CsSnSbBr6 (space group P312)
functional: GGA-PBEsol
compression modulus: 10 GPa